First-principles data

crystal, space group, system, theory, result
Sr3GeO, No. 74, -, HSE06, hole effective mass (harmonic mean over directions) 0.124 m0
HfSnO4, Cmmm, at 3 GPa, r2SCAN, volume per atom 12.1 Å^3/atom